Simulation summary

Compound  System  Method  Remark  Result
bare Cu(111) surface  reaction Hf(NMe2)4 → Hf(NMe2)3* + NMe2* (Hf(NMe2)4 = tetrakis(dimethylamido)hafnium) at a full inhibitor layer of diethyl sulfide (bound by Et2S → C4H9S* + ½ H2; 2.7 per nm²), 1.48 nm² surface unit cell, gas-phase pressure of 10 Pa  transition-state theory on optB88-vdW//r2SCAN+rVV10  not checked against measurements; from a constrained structure, not a true saddle; the inhibitors move aside, over an unknown barrier; with estimated vibrations  log k (base 10, k in s⁻¹) for the surface reaction from the adsorbed state at 250 °C -3.8
second transition state in the aqueous cleavage of the Si-O bond of Si(OH)3-OZr(OH)3 (a cluster model of a silicate of Zr) by HF  3 further explicit waters, etchant at 1 mol/L, associative path; at this point: Si-O breaks  ωB97M-V/SMD//B3LYP-D4  -  Si-O Wiberg bond order (bond to the leaving group) 0.24; net atomic charge of the silicon centre from intrinsic atomic orbitals 1.94 e; IAO-derived partial atomic charge on the O being displaced -0.82 e
the reaction CH3CH* + O* → CH2CH* + OH* on Ru(10-15)  -  rev-vdW-DF2  -  dTS(C-H), breaking bond 1.50 Å; r(H···O) of the newly forming bond in the transition structure 1.27 Å; absolute value of the transition-state imaginary frequency, frozen slab 1435 1/cm; net QTAIM charge on the adsorbate in the transition state -0.98 e; ZPE(TS) − ZPE(reactant state) -0.11 eV
the reaction O2* → 2 O* on Rh(111) precovered with 9.9 O per nm²  1.01 nm² cell  rev-vdW-DF2  this method missed its lab check on clean surfaces' barriers; the layer rearranges into a higher form than its reference, and a lower one may exist; the search may have missed a lower arrangement of the layer  ETS − EIS, with the adsorbed reactant as initial state 0.58 eV; activation barrier for the back reaction starting from separately adsorbed products 1.79 eV; ΔEa,app (covered − clean), with gas-phase reference states 1.78 eV
amorphous 4:1:1 indium-gallium-zinc oxide  Zn atom (bonded to 4 O; 3.46 Å from the defect) at an O vacancy (charge 0; the missing O was bonded to 1 In, 1 Ga and 2 Zn; nearest metals Ga at 1.6 Å, In at 1.7 Å, Zn at 2.4 Å, Zn at 2.5 Å and Zn at 3.5 Å)  DFT (r2SCAN)  not checked against measurements; a learned potential made the glass; with the core hole its sign may differ  Zn 1s XPS binding energy shift (initial-state approximation) referenced to the mean of all Zn sites in the defect-free film 0.21 eV; Zn 1s binding energy shift in the initial-state approximation, relative to the same atom without the defect 0.01 eV
the gas-phase dissociation MoF2⁺ → MoF + F⁺  -  ωB97M-V//ωB97X-D3(BJ)  not checked against measurements  dissociation energy at 0 K 14.02 eV
gas-phase electron-impact dissociative ionization FeBr(CO)₄ + e⁻ → CO⁺ + FeBr(CO)₃ + 2e⁻  -  ωB97M-V//ωB97X-D3(BJ)  not checked against measurements; a ground state's spin is unsure  0 K thermochemical limit for the reaction 15.11 eV
reactant complex of the gas-phase ligand exchange MoH2Cp2 + BCl3 → MoHCp2Cl + BHCl2  singlet state  r2SCAN-D4//ωB97X-D3(BJ)  not checked against measurements  ΔH(298 K) relative to separated reactants -39.2 kJ/mol